Simulation summary

crystal  space group  method  remark  result
barium calcium iron oxide (Ba$_{3}$CaFe$_{2}$O$_{9}$)  P6$_{3}$/mmc  r2SCAN+U  -  stiffness coefficient c$_{11}$ 193 GPa; stiffness coefficient c$_{12}$ 69.5 GPa; stiffness coefficient c$_{13}$ 68.6 GPa; stiffness coefficient c$_{33}$ 202 GPa; stiffness coefficient c$_{44}$ 50.5 GPa
BaPd(SeO$_{3}$)$_{2}$  C2/c  DFT (r2SCAN)  -  stiffness coefficient c$_{11}$ 39.1 GPa; stiffness coefficient c$_{12}$ 30.9 GPa; stiffness coefficient c$_{13}$ 39.8 GPa; stiffness coefficient c$_{22}$ 81.1 GPa; stiffness coefficient c$_{23}$ 45.7 GPa; stiffness coefficient c$_{33}$ 84.7 GPa
Fr$_{2}$NbOCl$_{5}$  I4mm  r2SCAN+rVV10  -  stiffness coefficient c$_{11}$ 27.7 GPa; stiffness coefficient c$_{12}$ 6.5 GPa; stiffness coefficient c$_{13}$ 10.6 GPa; stiffness coefficient c$_{33}$ 23.8 GPa; stiffness coefficient c$_{44}$ 8.7 GPa; stiffness coefficient c$_{66}$ 4.2 GPa
calcium titanium vanadium oxide (Ca$_{2}$TiVO$_{6}$)  C2/m  r2SCAN+U  -  stiffness coefficient c$_{11}$ 343 GPa; stiffness coefficient c$_{12}$ 100 GPa; stiffness coefficient c$_{13}$ 152 GPa; stiffness coefficient c$_{22}$ 327 GPa; stiffness coefficient c$_{23}$ 113 GPa; stiffness coefficient c$_{33}$ 318 GPa
CaLa$_{5}$Y$_{6}$ intermetallic  C2/m  DFT (r2SCAN)  -  stiffness coefficient c$_{11}$ 65.8 GPa; stiffness coefficient c$_{12}$ 6.6 GPa; stiffness coefficient c$_{13}$ 14.9 GPa; stiffness coefficient c$_{22}$ 61.0 GPa; stiffness coefficient c$_{23}$ 20.9 GPa; stiffness coefficient c$_{33}$ 58.3 GPa
Sr2PdSi2  C2/m  DFT (r2SCAN)  -  stiffness coefficient c$_{44}$ 34.3 GPa; stiffness coefficient c$_{55}$ 27.7 GPa; stiffness coefficient c$_{66}$ 26.0 GPa; stiffness coefficient c$_{15}$ 4.9 GPa; stiffness coefficient c$_{25}$ 7.9 GPa; stiffness coefficient c$_{35}$ 9.7 GPa
strontium scandium oxide (Sr$_{2}$Sc$_{2}$O$_{5}$)  C2/m  DFT (r2SCAN)  -  stiffness coefficient c$_{46}$ 3.5 GPa
silver scandium tin sulfide (AgScSnS$_{4}$)  Imma  DFT (r2SCAN)  -  stiffness coefficient c$_{11}$ 105 GPa; stiffness coefficient c$_{12}$ 40.9 GPa; stiffness coefficient c$_{13}$ 59.5 GPa; stiffness coefficient c$_{22}$ 118 GPa; stiffness coefficient c$_{23}$ 63.7 GPa; stiffness coefficient c$_{33}$ 91.8 GPa
Ag$_{2}$GaAl$_{2}$ intermetallic  R$\bar{3}$m  DFT (r2SCAN)  -  stiffness coefficient c$_{11}$ 137 GPa; stiffness coefficient c$_{12}$ 57.0 GPa; stiffness coefficient c$_{13}$ 69.8 GPa; stiffness coefficient c$_{33}$ 176 GPa; stiffness coefficient c$_{44}$ 42.2 GPa; stiffness coefficient c$_{14}$ -7.7 GPa
HfGeS  P4/nmm  DFT (r2SCAN)  -  stiffness coefficient c$_{11}$ 246 GPa; stiffness coefficient c$_{12}$ 74.2 GPa; stiffness coefficient c$_{13}$ 76.1 GPa; stiffness coefficient c$_{33}$ 257 GPa; stiffness coefficient c$_{44}$ 81.4 GPa; stiffness coefficient c$_{66}$ 114 GPa
CuInZrS3  Cmcm  DFT (r2SCAN)  -  stiffness coefficient c$_{44}$ 7.4 GPa; stiffness coefficient c$_{55}$ 35.5 GPa; stiffness coefficient c$_{66}$ 17.9 GPa
SrNb2O4  Pbcm  DFT (r2SCAN)  -  stiffness coefficient c$_{44}$ 29.9 GPa; stiffness coefficient c$_{55}$ 121 GPa; stiffness coefficient c$_{66}$ 59.6 GPa
barium bismuth indium telluride (Ba$_{2}$BiInTe$_{5}$)  Cmc2$_{1}$  r2SCAN+rVV10  -  stiffness coefficient c$_{44}$ 14.2 GPa; stiffness coefficient c$_{55}$ 30.0 GPa; stiffness coefficient c$_{66}$ 17.9 GPa
palladium selenide (Pd$_{2}$Se$_{3}$)  Cmcm  r2SCAN+rVV10  -  stiffness coefficient c$_{44}$ 4.9 GPa; stiffness coefficient c$_{55}$ 38.7 GPa; stiffness coefficient c$_{66}$ 15.4 GPa
Sc$_{6}$PSe$_{3}$S$_{2}$  C2/m  DFT (r2SCAN)  -  stiffness coefficient c$_{11}$ 162 GPa; stiffness coefficient c$_{12}$ 52.1 GPa; stiffness coefficient c$_{13}$ 61.6 GPa; stiffness coefficient c$_{22}$ 160 GPa; stiffness coefficient c$_{23}$ 64.1 GPa; stiffness coefficient c$_{33}$ 155 GPa
C$_{10}$H$_{18}$N$_{2}$NiO$_{8}$  P2$_{1}$/c  r2SCAN+rVV10  -  stiffness coefficient c$_{44}$ 9.3 GPa; stiffness coefficient c$_{55}$ 14.1 GPa; stiffness coefficient c$_{66}$ 9.3 GPa; stiffness coefficient c$_{15}$ -1.9 GPa; stiffness coefficient c$_{25}$ -2.3 GPa; stiffness coefficient c$_{35}$ -14.2 GPa
Sc$_{4}$SbSe$_{2}$S  P2/m  DFT (r2SCAN)  -  stiffness coefficient c$_{46}$ 23.0 GPa
ordered AgTe$_{0.5}$Se$_{0.5}$S  Cc  r2SCAN+rVV10  -  stiffness coefficient c$_{11}$ 49.7 GPa; stiffness coefficient c$_{12}$ 31.0 GPa; stiffness coefficient c$_{13}$ 16.1 GPa; stiffness coefficient c$_{22}$ 63.5 GPa; stiffness coefficient c$_{23}$ 27.5 GPa; stiffness coefficient c$_{33}$ 39.0 GPa
FrP$_{3}$O$_{8}$  P$\bar{3}$  DFT (r2SCAN)  -  stiffness coefficient c$_{11}$ 151 GPa; stiffness coefficient c$_{12}$ 13.0 GPa; stiffness coefficient c$_{13}$ 25.9 GPa; stiffness coefficient c$_{33}$ 64.7 GPa; stiffness coefficient c$_{44}$ 29.6 GPa; stiffness coefficient c$_{14}$ -6.6 GPa
ZnN$_{2}$H$_{4}$Te  P2$_{1}$  r2SCAN+rVV10  elastically unstable  stiffness coefficient c$_{44}$ -1.1 GPa; stiffness coefficient c$_{55}$ 12.0 GPa; stiffness coefficient c$_{66}$ 11.8 GPa; stiffness coefficient c$_{15}$ -1.6 GPa; stiffness coefficient c$_{25}$ -0.7 GPa; stiffness coefficient c$_{35}$ -1.4 GPa
La$_{2}$Ag$_{5}$Al$_{3}$ intermetallic  P$\bar{4}$m2  DFT (r2SCAN)  -  stiffness coefficient c$_{11}$ 95.9 GPa; stiffness coefficient c$_{12}$ 55.3 GPa; stiffness coefficient c$_{13}$ 68.4 GPa; stiffness coefficient c$_{33}$ 106 GPa; stiffness coefficient c$_{44}$ 21.7 GPa; stiffness coefficient c$_{66}$ 26.8 GPa
strontium phosphide (Sr$_{3}$P$_{14}$)  P2$_{1}$/c  DFT (r2SCAN)  -  stiffness coefficient c$_{44}$ 15.6 GPa; stiffness coefficient c$_{55}$ 15.6 GPa; stiffness coefficient c$_{66}$ 18.3 GPa; stiffness coefficient c$_{15}$ -0.2 GPa; stiffness coefficient c$_{25}$ 4.8 GPa; stiffness coefficient c$_{35}$ -1.2 GPa
Cd4ZnO5  R3m  DFT (r2SCAN)  -  stiffness coefficient c$_{11}$ 136 GPa; stiffness coefficient c$_{12}$ 89.7 GPa; stiffness coefficient c$_{13}$ 93.3 GPa; stiffness coefficient c$_{33}$ 184 GPa; stiffness coefficient c$_{44}$ 12.4 GPa; stiffness coefficient c$_{14}$ -9.6 GPa
kröhnkite-type Na$_{2}$Cd(SO$_{4}$)$_{2}$·2H$_{2}$O  -  DFT (r2SCAN)  -  stiffness coefficient c$_{46}$ -1.8 GPa